Calculated properties

Task: estimate the r2SCAN meta-GGA result for HoSO4F [Pnma, #62].
Answer: E_f -2.77 eV/atom

Task: estimate the r2SCAN meta-GGA result for MnCoZn2 [I4/mmm].
Answer: relative change in magnetic moment per unit volumetric strain, (dM/M)/(dV/V) 0.53 and inverse volume compressibility 131 GPa

Task: estimate the r2SCAN meta-GGA result for La3Ir2Zn9 [Immm].
Answer: average partial charge on lanthanum by Bader partitioning 1.43 e, average partial charge on iridium by Bader partitioning -1.28 e and average partial charge on zinc by Bader partitioning -0.19 e

Q: What does r2SCAN+rVV10 give for Bi6Y5Ca [C2/m, #12]?
A: The electronic DOS at the Fermi energy is 0.20 per eV per atom.

Q: What does r2SCAN+rVV10 give for Rb2CaCdBr6 [P21/c]?
A: The density-of-states mass of conduction electrons is 0.46 m0, the Nc at room temperature is 7.9e+18 cm^-3, the energy distance from the lowest conduction band to the next is 0.29 eV, the valence-band hole effective mass is 5.4 m0, the m*_DOS,h is 11 m0 and the effective density of states at the valence band edge at room temperature is 9e+20 cm^-3.

Task: estimate the r2SCAN meta-GGA result for TaNbSi [Fmmm].
Answer: real permittivity ε′ at 633 nm 7.1 and imaginary part of the relative permittivity at 633 nm 25

Task: estimate the r2SCAN meta-GGA result for Rh2Y3B2N3 [I4/mmm, #139].
Answer: C_abs/V of a small sphere in water (400–700 nm) 18 μm²/μm³ and C_abs/V of a small sphere in water (700–1350 nm) 7.1 μm²/μm³

Q: What does r2SCAN+rVV10 give for CdCl2 [P-3m1, #164]?
A: The average QTAIM atomic volume of Cd is 15.8 Å3 and the average QTAIM atomic volume of Cl is 29.0 Å3.

Task: estimate the r2SCAN meta-GGA result for Ti5VSb2 [P-4m2].
Answer: 5p orbital population per Sb atom (occupied states) 3.8 and centre of gravity of the occupied Sb 5p states with respect to the Fermi energy -4.18 eV

Q: What does r2SCAN meta-GGA give for Ti3MgN4 [Cmmm, #65]?
A: The reflectance at 450 nm is 25 %, the reflectance at 550 nm is 19 %, the reflectance at 633 nm is 17 % and the reflectance at 650 nm is 21 %.

Task: estimate the r2SCAN meta-GGA result for InAu2Sb [P-6m2, #187].
Answer: width of the energy range where the principal components of Re ε differ in sign 0.00 eV and mean imaginary dielectric constant ε₂ due to interband transitions at wavelengths of 800 to 2500 nm 39

Task: estimate the r2SCAN+U result for CsBa2CoO4 [Cmcm].
Answer: computed band gap 1.57 eV

Task: estimate the r2SCAN+rVV10 result for Al2ZnTe3Se [P1, #1].
Answer: elastic tensor component C11 59.5 GPa, elastic tensor component C12 28.0 GPa, elastic tensor component C13 30.6 GPa, elastic tensor component C22 57.4 GPa, elastic tensor component C23 30.4 GPa and elastic tensor component C33 59.3 GPa

Q: What does r2SCAN+U+rVV10 give for FeBa2O3Br [P4/nmm, #129]?
A: The bulk modulus is 59 GPa.

Task: estimate the r2SCAN meta-GGA result for Au2Nb3 [I4/mmm, #139].
Answer: density of states at the Fermi level with spin-orbit coupling 0.59 per eV per atom

Q: What does r2SCAN+rVV10 give for ZrCl3 [P63/mcm]?
A: The average QTAIM atomic volume of Zr is 13.0 Å3 and the average QTAIM atomic volume of Cl is 30.4 Å3.

Task: estimate the r2SCAN meta-GGA result for HfCuGaAl [Pmmm].
Answer: reflectance trough wavelength 570 nm and reflectivity at the dip 47 %

Task: estimate the r2SCAN meta-GGA result for ScBiO3 [R3c, #161].
Answer: 6s orbital population per Bi atom (occupied states) 1.7, occupied Bi 6s band center relative to the valence band maximum -8.04 eV, 6p orbital population per Bi atom (occupied states) 1.3, occupied Bi 6p band center relative to the valence band maximum -3.37 eV, 3d orbital population per Sc atom (occupied states) 1.2 and occupied Sc 3d band center relative to the valence band maximum -2.69 eV

Task: estimate the r2SCAN+U result for InCo4BaO7 [P1, #1].
Answer: average partial charge on barium by Bader partitioning 1.61 e, average partial charge on cobalt by Bader partitioning 1.36 e, average partial charge on indium by Bader partitioning 1.98 e and average partial charge on oxygen by Bader partitioning -1.29 e

Q: What does r2SCAN meta-GGA give for Mg6AuGa [I4/mmm]?
A: The average partial charge on magnesium by Bader partitioning is 0.83 e, the average partial charge on gold by Bader partitioning is -3.04 e and the average partial charge on gallium by Bader partitioning is -1.94 e.

Q: What does HSE06 hybrid DFT give for MoFeO4 [C2, #5]?
A: The computed minimum vertical gap between the valence and conduction bands is 1.49 eV.

Task: estimate the r2SCAN+U result for VY3O6 [Cmc21, #36].
Answer: K/μ 1.97, longitudinal sound velocity vL 6.49 km/s, transverse sound velocity 3.57 km/s, Debye sound velocity vD 3.98 km/s, TD 502 K and κL,min 1.4 W/(m·K)

Task: estimate the r2SCAN shifted to the HSE06 gap result for PrC6N9 [Cmcm].
Answer: refractive index extrapolated to infinite wavelength 1.79, electronic contribution to the dielectric constant 3.21, refractive index at 589 nm 1.83, static electronic birefringence 0.576, Δn at 589 nm 0.624 and Abbe value 30

Q: What does r2SCAN meta-GGA give for RbLaF4 [P4/mmm]?
A: The ΔE(VB1–VB2) is 0.13 eV.

Q: What does r2SCAN meta-GGA give for PdPt5Ga2 [Pbam]?
A: The principal EFG component Vzz at the Pd site is -5.32 ×10²¹ V/m², the EFG asymmetry parameter η at the Pd site is 0.14, the Pd quadrupolar coupling magnitude is 84.8 MHz, the highest zero-field quadrupole resonance frequency of the Pd nuclei is 25.4 MHz, the principal EFG component Vzz at the Ga site is 0.22 ×10²¹ V/m² and the EFG asymmetry parameter η at the Ga site is 0.95.

Q: What does r2SCAN+U give for VTa3Ba4O12 [Im-3m, #229]?
A: The bulk modulus is 163 GPa.

Q: What does r2SCAN+rVV10 give for VTl2KO4 [Pmn21, #31]?
A: The a-axis electron effective mass is 0.60 m0, the electron effective mass along c is 0.79 m0 and the effective electron mass in the b direction is 2.0 m0.

Q: What does r2SCAN+rVV10 give for RhK2Br5 [Cmcm, #63]?
A: The 3p orbital population per K atom (occupied states) is 6.0, the occupied K 3p band center relative to the valence band maximum is -12.46 eV, the 4d orbital population per Rh atom (occupied states) is 7.8, the occupied Rh 4d band center relative to the valence band maximum is -1.89 eV, the 4p orbital population per Br atom (occupied states) is 5.4 and the occupied Br 4p band center relative to the valence band maximum is -2.01 eV.

Task: estimate the r2SCAN meta-GGA result for (H3O)LiSO4 [Pna21].
Answer: shear modulus μ 15.9 GPa, elastic modulus (E) 41.4 GPa, ν 0.30, mass density 2.05 g/cm3, inverse volume compressibility 33.6 GPa and Ranganathan–Ostoja-Starzewski anisotropy index 0.28

Task: estimate the r2SCAN+rVV10 result for AgSe2O5 [C2/c, #15].
Answer: shear modulus μ 14.8 GPa, elastic modulus (E) 37.6 GPa, ν 0.27, mass density 4.82 g/cm3, inverse volume compressibility 26.8 GPa and Ranganathan–Ostoja-Starzewski anisotropy index 0.79

Task: estimate the r2SCAN+rVV10 result for CdIn2F4 [I4/mmm].
Answer: mean atomic volume 16.2 Å³/atom

Task: estimate the r2SCAN meta-GGA result for Cu2LaSr3O8 [Amm2, #38].
Answer: elastic tensor component C44 67.0 GPa, elastic tensor component C55 66.9 GPa and elastic tensor component C66 82.7 GPa